Calculated properties

CsKNH5 (Cm, #8) was studied in DFT (PBEsol), where its energy of formation equals -0.28 eV/atom. Within SevenNet-0 (machine-learned potential), CsClF6 (R-3m, #166) is found to have an energy of formation of -1.24 eV/atom. ScGaWO6 (P-31c, #163) was studied in rSCAN (remark: doubtful: it includes the strain energy of another functional's geometry), where its energy of formation equals -2.65 eV/atom. CrCo3 (Pm-3m, #221) was studied in DFT (PBEsol), where its energy of formation equals 0.01 eV/atom. Hf4InC2Sb (P-6m2, #187) was studied in rMS-RPBEl, where its energy of formation equals -0.79 eV/atom. RbK7O4 (Imm2) was studied in DFT (PBEsol), where its energy of formation equals -1.02 eV/atom. BaSr2CdTe4 (P2/m, #10) was studied in HSE06 hybrid DFT (remark: doubtful: it includes the strain energy of another functional's geometry), where its energy of formation equals -1.50 eV/atom. Ag5Au2SnSb (Imm2) was studied in PET-OMat-S (machine-learned potential), where its energy of formation equals 0.03 eV/atom. CuCoSnTe4 (Imma, #74) was studied in r2SCAN meta-GGA, where its energy of formation equals -0.11 eV/atom. copper silicofluoride (P-31c, #163) was studied in r2SCAN+rVV10, where its energy of formation equals -2.79 eV/atom. Within SevenNet-l3i5 (machine-learned potential), Ag2AuIn4 (C2/m, #12) (remark: doubtful: it relaxed to a cell whose proportions differ from the given one's by over 8%) is found to have an energy of formation of -0.09 eV/atom. Within DFT-LDA, Au2CuZn (P4/mmm) (remark: doubtful: it includes the strain energy of another functional's geometry) is found to have an energy of formation of -0.14 eV/atom.